Calculated properties

According to rev-vdW-DF2, the reaction HCl* → Cl* + H* on Si-terminated tetragonal MoSi2(112) precovered with 3.2 Cl per nm² (1.24 nm² cell) (remark: this method missed its lab check on clean surfaces' barriers; any barrier to entering the layer is left out) has a saddle-point energy with respect to the gaseous reactant of 0.01 eV.
At the r2SCAN+rVV10//rev-vdW-DF2 level, the bond-breaking step H2O* → OH* + H* on bromine-precovered molybdenum (110), 6.2 Br nm⁻² (in-plane cell area 1.12 nm²) (remark: the same calculation in rev-vdW-DF2 missed its lab check on clean surfaces' barriers; any barrier to entering the layer is left out) shows a saddle-point energy with respect to the gaseous reactant of -0.17 eV.
At the RPBE//rev-vdW-DF2 level, the reaction Ru(PhEt)(chd)* → Ru(PhEt)* + chd* on Ru(0001) precovered with 5.0 O per nm² (1.59 nm² cell, PhEt: ethylbenzene, chd: 1,3-cyclohexadiene) (remark: DFT didn't follow the whole path) shows a saddle-point energy with respect to the gaseous reactant of 4.97 eV.
According to RPBE//rev-vdW-DF2, the cyclo[CH2CH2CH2CH2CH2](a) → cyclo[CH2CH2CH2CH2CH](a) + H(a) step on a TaSi2(10-12) slab with Si termination (remark: the barrier may be too low, as DFT didn't follow the whole path) has a saddle-point energy with respect to the gaseous reactant of 1.77 eV.
At the RPBE//rev-vdW-DF2 level, the surface reaction RhH(CO)4_ads → RhH(CO)3_ads + CO_ads over Rh(111) (remark: the barrier may be far too high, as the path may not begin at the reactant's lowest pose; it probably has a faster way to split) shows a saddle-point energy with respect to the gaseous reactant of -1.79 eV.
At the r2SCAN+rVV10//rev-vdW-DF2 level, the bond-breaking step CH3CH2OH* → CH3CH2O* + H* on fluorine-precovered iridium (111), 11.6 F nm⁻² (in-plane cell area 1.03 nm²) (remark: the same calculation in rev-vdW-DF2 missed its lab check on clean surfaces' barriers; any barrier to entering the layer is left out) shows a saddle-point energy with respect to the gaseous reactant of -0.80 eV.
At the RPBE//rev-vdW-DF2 level, the reaction Ti(CH3)2Cp2* → Ti(CH2)(CH3)Cp2* + H* on Al-terminated Al3Ti(110) (remark: it probably has a faster way to split) shows a saddle-point energy with respect to the gaseous reactant of 1.67 eV.
At the RPBE//rev-vdW-DF2 level, the reaction Ru(C6H6)(chd)* → Ru(cyclo[CCHCHCHCHCH])(chd)* + H* on Al-terminated RuAl(100) (chd: 1,3-cyclohexadiene) (remark: the barrier may be too low, as DFT didn't follow the whole path) shows a saddle-point energy with respect to the gaseous reactant of 1.39 eV.